Computed values

bare (110)-oriented Mo, loss peak (mostly the antisymmetric C-H stretch of CH3 bonded to Si) in the infrared difference spectrum (after less before, reacting groups only, field normal to the surface, 20 cm-1 line width) of the step F* + SiMe3* → SiMe3F (earlier: SiMe3F dissociates at its bond to F), 1.1 nm² supercell by r²SCAN+rVV10 (remark: not checked against measurements; the product may have lower forms) => IR intensity loss per cell (equivalent single line of the same peak height) 3.7 km/mol
hydroxylated (101) face of α-cristobalite SiO₂ with 4.9 OH nm⁻² present as single silanols, loss peak (mostly the symmetric C-H stretch of CH3 bonded to Si) in the infrared difference spectrum (after less before, reacting groups only, field normal to the surface, 20 cm-1 line width) of the step O-SiMe3* + AlMe3 → O-AlMe2* + SiMe4 (earlier: SiMe3(NMe2) binds at O-H and loses NMe2 as HNMe2), 1.6 nm² supercell by r²SCAN+rVV10 (remark: not checked against measurements; the product may have lower forms) => IR intensity loss per cell (equivalent single line of the same peak height) 2.1 km/mol
AlN(10-10) with OH and H coadsorbed one per site on all first-layer Al and N atoms respectively, loss peak (mostly the N-H stretch of weakly hydrogen-bonded NH bonded to three Al) in the infrared difference spectrum (after less before, reacting groups only, field normal to the surface, 20 cm-1 line width) of the step O-H* + HfCl4 → O-HfCl3* + HCl, 0.9 nm² supercell by r²SCAN+rVV10 (remark: not checked against measurements; the product may have lower forms) => IR intensity loss per cell (equivalent single line of the same peak height) 16 km/mol
β-Si3N4(0001) with 6.0 OH and 6.0 NH per nm², loss peak (mostly the N-H stretch of hydrogen-bonded NH bonded to two Si) in the infrared difference spectrum (after less before, reacting groups only, field normal to the surface, 20 cm-1 line width) of the step O-H* + Hf(NMe2)4 → O-Hf(NMe2)3* + HNMe2, 1.5 nm² cell by r²SCAN+rVV10 (remark: not checked against measurements; the product may have lower forms) => IR intensity loss per cell (equivalent single line of the same peak height) 9.9 km/mol
OH-terminated monoclinic ZrO₂(001) (7.5 bridging OH nm⁻²), loss peak (mostly the O-H stretch of hydrogen-bonded OH bonded to two Zr) in the infrared difference spectrum (after less before, reacting groups only, field normal to the surface, 20 cm-1 line width) of the step O-H* + MoO2Cl2 → O-MoO2Cl* + HCl, 1.1 nm² supercell by r²SCAN+rVV10 (remark: not checked against measurements; the product may have lower forms) => IR intensity loss per cell (equivalent single line of the same peak height) 14 km/mol
fully passivated Si(100)-2×1 with one OH on each dimer atom along one side of the row and one H on each along the other, loss peak (mostly the O-H stretch of OH bonded to Si) in the infrared difference spectrum (after less before, reacting groups only, field normal to the surface, 20 cm-1 line width) of the step O-H* + SiMe3(NMe2) → O-SiMe3* + HNMe2, 1.2 nm² supercell by r²SCAN+rVV10 (remark: not checked against measurements; the product may have lower forms) => IR intensity loss per cell (equivalent single line of the same peak height) 20 km/mol
MgO(111) bearing 13.1 bridging OH per nm², loss peak (mostly the O-H stretch of OH bonded to three Mg) in the infrared difference spectrum (after less before, reacting groups only, field normal to the surface, 20 cm-1 line width) of the step O-H* + Hf(NMe2)4 → O-Hf(NMe2)3* + HNMe2, 0.9 nm² supercell by r²SCAN+rVV10 (remark: not checked against measurements; the product may have lower forms) => IR intensity loss per cell (equivalent single line of the same peak height) 7.7 km/mol
amorphous InGaZnO4 with 6.9 OH per nm², loss peak (mostly the rock of CH3 bonded to C) in the infrared difference spectrum (after less before, reacting groups only, field normal to the surface, 20 cm-1 line width) of the step O-AlMe(OiPr)* + H2O → O-Al(OH)(OiPr)* + CH4 (earlier: AlMe2(OiPr) monomer binds at O-H and loses Me as CH4), 1.2 nm² cell by r²SCAN+rVV10 (remark: not checked against measurements; one small patch, and a learned potential made the glass; the product may have lower forms) => IR intensity loss per cell (equivalent single line of the same peak height) 2.9 km/mol